Computed values

With GAM, we obtain for OS2Y2 (001) [P21/c] (film thickness 10.1 Å) an ionization potential of 6.06 eV.

With r²SCAN, we obtain for the (010) surface of HgZn3SSe3 [Cm] (10.0 Å film) an ionization potential of 5.88 eV.

Calculations on stannite Ag2CdGeSe4 (100) [I-42m] (film thickness 11.7 Å) with HISS+SOC yield an ionization potential of 6.74 eV.

Calculations on a (100) film of CdK2SiTe4 (thickness ≈ 13 Å, indices referred to the ordered cell, S substituted for the outermost Te) with PBEsol yield an ionization potential of 5.13 eV.

Calculations on the (11-20) surface of Rb2KAs [P63/mmc] (14.6 Å film) with HSE06 yield an ionization potential of 2.61 eV.

With HSE06, we obtain for a (100) film of Sr2In2O5 (strontium indium oxide) (thickness ≈ 14 Å, indices referred to the ordered cell, Ba substituted for the outermost Sr) an ionization potential of 4.08 eV.

With HSE06, we obtain for CsHO (100) [Pnma] (film thickness 4.4 Å) an ionization potential of 4.52 eV.

With HSE06, we obtain for the (100) surface of LaSnSe [P4/nmm] (4.2 Å film) an ionization potential of 5.01 eV.

With optB88-vdW, we obtain for a sheet of Hf2S3Se [Pm] (1-layer) an ionization potential of 6.27 eV.

Calculations on monoclinic zirconia (001) (film thickness 10.4 Å) with WC yield an ionization potential of 7.03 eV.

Calculations on a (11-20)-oriented surface of MgY2CoO6 (magnesium yttrium cobalt oxide) [R-3] (film thickness 8.1 Å) with r²SCAN yield an ionization potential of 6.10 eV.

With LDA, we obtain for a (110) film of InMnI3 (indium manganese iodide) (roughly 8 angstroms thick, using the ordered phase's crystallographic axes) (remark: not the ground state) an ionization potential of 5.71 eV.

With HISS, we obtain for the (110) surface of Pb3Sn2SeTe4 [I4/mmm] (6.3 Å film) an ionization potential of 4.48 eV.

Calculations on intermetallic CsSnBi (11-20) [P63mc] (film thickness 9.2 Å) with PBEsol yield an ionization potential of 3.42 eV.

Calculations on the (100) surface of BaZnO2 [Pna21] (12.6 Å film) with optB88-vdW yield an ionization potential of 2.99 eV.

Calculations on a sheet of CdHgTe2 (cadmium mercury telluride) [P21/c] (3L) with HSE06+D3(BJ) yield an ionization potential of 5.68 eV.

With N12-SX, we obtain for the (0001) surface of Cs2CeCl6 [P-3m1] (18.0 Å film) an ionization potential of 7.78 eV.

Calculations on a (001)-oriented surface of Na3Ca2TaO6 (sodium calcium tantalum oxide) [Fddd] (film thickness 9.8 Å) with optB88-vdW yield an ionization potential of 3.93 eV.

Calculations on LaPTe (010) [Pnma] (film thickness 4.0 Å) with HSEsol yield an ionization potential of 5.59 eV.

With r²SCAN, we obtain for the (001) surface of NaH [Fm-3m] (7.2 Å film) an ionization potential of 4.39 eV.

Calculations on a sheet of BiSbTe3 [P21/m] (2L) with r2SCAN+D4 yield an ionization potential of 5.05 eV.

With r²SCAN, we obtain for Ba2PSbSn (010) [P21/m] (film thickness 6.9 Å) an ionization potential of 3.61 eV.

With WC, we obtain for a (100)-oriented surface of Pb4SnS5 (lead tin sulfide) [C2/m] (film thickness 12.0 Å) an ionization potential of 4.60 eV.

Calculations on the (010) surface of ScIn4N5 [Cm] (7.0 Å film) with HSE06 yield an ionization potential of 5.31 eV.

With r2SCAN+D3(BJ), we obtain for the (110) surface of NaCaP [F-43m] (19.0 Å film) an ionization potential of 3.96 eV.

Calculations on a (11-20)-oriented surface of CaLa2ZrO6 (calcium lanthanum zirconium oxide) [R-3] (film thickness 6.0 Å) with r²SCAN yield an ionization potential of 5.42 eV.

Calculations on a (001)-oriented surface of Sr4CaO5 (strontium calcium oxide) [I4/m] (film thickness 5.1 Å) with r2SCAN+D3(BJ) yield an ionization potential of 3.59 eV.

Calculations on vacancy-ordered double perovskite potassium hexachlorotitanate (111) [Fm-3m] (film thickness 5.6 Å) with r2SCAN+rVV10 yield an ionization potential of 7.16 eV.

With r2SCAN+D3(BJ)+SOC, we obtain for CGe2Si5 (010) [Cm] (film thickness 5.5 Å) (remark: doubtful: the cells may differ in a second way, such as a distortion that only some of them made, so their differences needn't come from the stated change) an ionization potential of 5.06 eV.

With HSE06, we obtain for Ge4S2SnTe3 (11-20) [R3m] (film thickness 6.1 Å) an ionization potential of 5.24 eV.

With AM05, we obtain for the (110) surface of CuBiSF2 [Cmcm] (14.7 Å film) an ionization potential of 5.52 eV.

With HISS, we obtain for a (11-20)-oriented surface of Ba2AuN (barium gold nitride) [R3m] (film thickness 7.9 Å) an ionization potential of 2.95 eV.